DFT results

| formula | case | functional | remark | Rice-Wang change in the work of separation per solute atom (negative if embrittling) (solute at its most stable site on either fracture surface) [eV] | change in the work of separation per area (solute at its most stable site on either fracture surface) [J/m²] |
|---|---|---|---|---|---|
| W-doped Cu Σ5 (210)[001] symmetric tilt grain boundary (fcc) | 0.86 nm² per solute atom | DFT-r2SCAN | only its sign was checked against measurements | -0.14 | -0.03 |